V5CuOs4 (P4/mmm, no. 123) was studied in DFT-PBEsol, where its calculated energy gap equals 0.00 eV.

Within DFT-HSE06, VSnSe4 (C2/m, no. 12) is found to have a calculated energy gap of 0.00 eV.

W2FeB2 (P4/mbm, no. 127) (uniaxial [001] strain of +1%) was studied in mBEEF, where its calculated energy gap equals 0.00 eV.

Cs5AgO2Te (P4/mmm) was studied in DFT-HSE06, where its calculated energy gap equals 2.21 eV.

Ga2Al2B3As7 (R3m, no. 160) (pressure: 5 GPa) was studied in DFT-HSE06, where its calculated energy gap equals 1.01 eV.

Zn4SSe3 (Amm2, no. 38) was studied in GLLB-SC, where its calculated energy gap equals 2.45 eV.

Rh6CoNiAl8 (I4/mmm, no. 139) was studied in AM05, where its calculated energy gap equals 0.00 eV.

Within DFT-HSE06, Sn3Zn2Te5 (R-3m, no. 166) (pressure: 6 GPa) is found to have a calculated energy gap of 0.00 eV.

Within r2SCAN+rVV10, C6H12N2PdS4 (P-1) is found to have a calculated energy gap of 2.29 eV.

NiGe (I4/mmm) was studied in DFT-PBEsol, where its calculated energy gap equals 0.00 eV.

MgSiAsP (P1, no. 1) (58% unlike-species pairs, P1 ordering) was studied in MGGAC, where its calculated energy gap equals 1.95 eV.

Within SCAN, Ga4AlAs5 (I-4, no. 82) (+0.5% (001) biaxial strain) is found to have a calculated energy gap of 1.05 eV. As measured, Al0.2Ga0.8As (alloy, F-43m) has a band gap of 1.7 eV (film, host layers of quantum well solar cell).

Within DFT-r2SCAN, RbRuTe2 (C2/c, no. 15) (pressure: 1.5 GPa) is found to have a calculated energy gap of 0.00 eV.

Within DFT (LDA), Fe3Pt2Ni (P3m1, no. 156) is found to have a calculated energy gap of 0.00 eV.

cubic titanium trialuminide (+0.75% (001) biaxial strain) was studied in DFT-HSE06, where its calculated energy gap equals 0.00 eV. When unstrained TiAl3 (phase not stated) is measured, the band gap is 0 eV (metallic, no gap).

Within OFR2, Pt7Pb (Fm-3m, no. 225) (with the lattice vectors of Pt7Ge) is found to have a calculated energy gap of 0.00 eV.

Within OFR2, Co2NiGa3 (P4/mmm, no. 123) (ε_biax = -1.5% in the (001) plane, all other strains zero) is found to have a calculated energy gap of 0.00 eV.

Within DFT-HSE06, Zr2WTi2C5 (R-3m, no. 166) (0% unlike-species pairs, R-3m ordering) is found to have a calculated energy gap of 0.00 eV.

CaRh3Sn2 (P6/mmm) was studied in DFT-HSE06, where its calculated energy gap equals 0.00 eV.

Within DFT-r2SCAN, TaVAl6 (Cmmm) (+2% biaxial strain in the (010) plane, other dimensions held) is found to have a calculated energy gap of 0.00 eV.

Within DFT-HSE06, Ni4CuIn (F-43m, no. 216) is found to have a calculated energy gap of 0.00 eV.

Pb2TeS (P4/mmm, no. 123) was studied in HSEsol, where its calculated energy gap equals 0.39 eV.

Within AM05, Tl2MoBr5I (I4mm, no. 107) is found to have a calculated energy gap of 0.00 eV.

MnNi2Al (P4/mmm, no. 123) was studied in DFT-PBEsol, where its calculated energy gap equals 0.00 eV.